DFT results

Crystal; Symmetry; Method; Result; experiment
half-Heusler lithium zinc arsenide; F4̄3m; r2SCAN+rVV10; "density 4.81 g/cc; decomposition energy (negative if stable) -123 meV/atom; atomization energy per atom 2.73 eV atom⁻¹"; density 4.58 g/cm³ (zincblende)
Li₇Ga₉S₁₆ (lithium gallium sulfide); P1; r2SCAN+rVV10; "density 3.05 g/cc; decomposition energy (negative if stable) 54 meV/atom; atomization energy per atom 3.83 eV atom⁻¹"; -
NiPdP₄ (nickel palladium phosphide); P2₁/c; r2SCAN+rVV10; "density 5.51 g/cc; decomposition energy (negative if stable) 44 meV/atom; atomization energy per atom 4.35 eV atom⁻¹; electronic density of states at the Fermi level N(EF) 0.05 per eV per atom"; -
Cu12Cd6Ge5PoTe24; C2; HSEsol; "density 6.18 g/cc; decomposition energy (negative if stable) 18 meV/atom"; -
Th₄Fe₄AlSi₃ (thorium iron aluminum silicide); P4mm; r²SCAN; "density 8.94 g/cc; decomposition energy (negative if stable) 57 meV/atom; atomization energy per atom 5.42 eV atom⁻¹; electronic density of states at the Fermi level N(EF) 0.18 per eV per atom"; -
Tl₃InZr₂O₁₀ (thallium indium zirconium oxide); P1̄; r²SCAN; "density 8.27 g/cc; decomposition energy (negative if stable) 131 meV/atom; atomization energy per atom 4.96 eV atom⁻¹"; -
Th₂CTe; R3̄m; r²SCAN; "density 10.02 g/cc; decomposition energy (negative if stable) -104 meV/atom; atomization energy per atom 6.43 eV atom⁻¹; electronic density of states at the Fermi level N(EF) 0.14 per eV per atom"; -
B2PoF6; P31; r2SCAN+rVV10; "density 3.65 g/cc; decomposition energy (negative if stable) 50 meV/atom; atomization energy per atom 4.90 eV atom⁻¹"; -
CsBa₄Ge₃ (cesium barium germanide); I4/mcm; r2SCAN+rVV10; "density 4.86 g/cc; decomposition energy (negative if stable) 100 meV/atom; atomization energy per atom 3.25 eV atom⁻¹; electronic density of states at the Fermi level N(EF) 0.53 per eV per atom"; -
niobium trisulfide-I; -; r2SCAN+rVV10; "density 4.09 g/cc; decomposition energy (negative if stable) 21 meV/atom; atomization energy per atom 4.95 eV atom⁻¹"; density 4.143 g/cm³ (distorted ZrSe3 type)
AgCd2GaTe4; I-42m; r2SCAN+rVV10; "density 5.86 g/cc; decomposition energy (negative if stable) 6 meV/atom; atomization energy per atom 2.76 eV atom⁻¹"; -
Ga₆SnIO₁₃F₃; Cm; optB86b-vdW; "density 5.92 g/cc; decomposition energy (negative if stable) 50 meV/atom"; -
KTi3N4; R-3m; r²SCAN; "density 4.45 g/cc; atomization energy per atom 5.79 eV atom⁻¹; electronic density of states at the Fermi level N(EF) 0.30 per eV per atom"; -
SrNdGaO₄ (strontium neodymium gallium oxide); Aem2; r²SCAN; "density 6.66 g/cc; decomposition energy (negative if stable) 3 meV/atom"; -
SrCdB₂O₅; C2/c; r²SCAN; "density 4.69 g/cc; decomposition energy (negative if stable) -13 meV/atom; atomization energy per atom 5.81 eV atom⁻¹"; -
Li₆MgTe₄ (lithium magnesium telluride); P6₃mc; r²SCAN; "density 3.51 g/cc; decomposition energy (negative if stable) 71 meV/atom; atomization energy per atom 2.94 eV atom⁻¹"; -